At the PBEsol+D3 level, SrAu2SnS4(010) in I222, orthorhombic (film thickness 11.4 Å) shows a calculated band-gap energy of 1.40 eV.

At the PBEsol level, CaPd4In2(100) in P4_2/mnm, tetragonal (film thickness 3.9 Å) shows a calculated band-gap energy of 0.00 eV.

At the MVS level, the (110) surface of TiNiCuAl in F-43m (10.4 Å film) shows a calculated band-gap energy of 0.00 eV.

According to HSE06, Ni6Zn8Ga(0001) in R-3, rhombohedral (film thickness 9.7 Å) has a calculated band-gap energy of 0.00 eV.

According to HSE06, InGaAl3Sb5(010) in Imm2, orthorhombic (film thickness 8.8 Å) has a calculated band-gap energy of 1.23 eV.

At the HSE06 level, BaIr in R-3m, rhombohedral shows a calculated band-gap energy of 0.00 eV.

According to HSE06, the (110) surface of Ca3PbH2 in Cmcm (20.8 Å film) has a calculated band-gap energy of 0.44 eV.

According to r2SCAN+D3(BJ)-ATM, Sr2Pd2Zn3(010) in C2/m, monoclinic (film thickness 10.3 Å) has a calculated band-gap energy of 0.00 eV.

At the HSE12 level, the (001) surface of TaGe in P213 (7.6 Å film) shows a calculated band-gap energy of 0.00 eV.

According to HSE06, CsRbTlSb in Imm2, orthorhombic has a calculated band-gap energy of 0.40 eV.

According to PBEsol, Cu2PdCo4Ni in P4/mmm, tetragonal has a calculated band-gap energy of 0.00 eV.

In the lab, bulk AgAlO2 (β, cristobalite type) shows a band gap of 2.95 eV. At the HSE06 level, the (10-10) face of AgAlO2 (silver aluminate) in P6_3/mmc, hexagonal (film thickness 7.5 Å) shows a calculated band-gap energy of 2.43 eV.

At the AM05 level, CsRbTe3(110) in Cmc2_1, orthorhombic (film thickness 13.7 Å) shows a calculated band-gap energy of 0.82 eV.

According to HSEsol, VSn2 in P6422 has a calculated band-gap energy of 0.00 eV.

At the HSE06 level, RhAsTe(001) in P2_13, cubic (film thickness 6.2 Å) shows a calculated band-gap energy of 0.81 eV.

At the HSEsol level, a film with its surfaces parallel to the (11-20) planes of MgSc2Au4In (roughly 12 Å in thickness, a {110} face of the cubic parent, outermost indium substituted with tin) shows a calculated band-gap energy of 0.00 eV.

At the r2SCAN level, Y2AuZn(110) in Fm-3m, cubic (film thickness 5.0 Å) shows a calculated band-gap energy of 0.00 eV.

When bulk LuFeO3 (orthorhombic perovskite, Pnma) is measured, the optical gap is 2.06 eV (powder, UV-visible absorbance). According to PBEsol, orthorhombic LuFeO3(100) in Pnma, orthorhombic (film thickness 5.5 Å) has a calculated band-gap energy of 0.00 eV.

At the HSE12+SOC level, Li2TlAsS4 in I-42m shows a calculated band-gap energy of 2.56 eV.

At the HISS level, the (11-20) surface of YSiO in R-3m (9.4 Å film) shows a calculated band-gap energy of 0.00 eV.

At the r2SCAN level, Cd5S3SeTe(010) in Imm2, orthorhombic (film thickness 4.3 Å) shows a calculated band-gap energy of 1.88 eV.

At the HSE06 level, Ta2Pd18InGa3 in I4/mmm, tetragonal shows a calculated band-gap energy of 0.00 eV.

At the HISS level, Rh2NiAl3 in P2/m, monoclinic shows a calculated band-gap energy of 0.00 eV.

According to HSE06, the (010) surface of SrYAuSe3 in P21/m (10.2 Å film) has a calculated band-gap energy of 2.10 eV.

According to HSE06, Pd2Cu7AlSn2 in Imm2 has a calculated band-gap energy of 0.00 eV.

At the HSE06 level, Ti2CoNi in Amm2, orthorhombic shows a calculated band-gap energy of 0.00 eV.

At the SG4 level, CdSnGe2O6(001) in C2/c, monoclinic (film thickness 5.3 Å) shows a calculated band-gap energy of 2.30 eV.

According to HISS, the (110) surface of Nb3IrPt2 in P4/mmm (4.0 Å film) has a calculated band-gap energy of 0.00 eV.

According to AK13, RbAlS2 in Ama2, orthorhombic has a calculated band-gap energy of 5.72 eV.

At the OFR2 level, K5AuO2Te in P4/mmm, tetragonal shows a calculated band-gap energy of 1.33 eV.

At the r2SCAN level, NiAgCu2(11-20) in R3m, rhombohedral (film thickness 5.2 Å) shows a calculated band-gap energy of 0.00 eV.

At the PBEsol level, LiCaGaN2 in P21/c shows a calculated band-gap energy of 2.32 eV.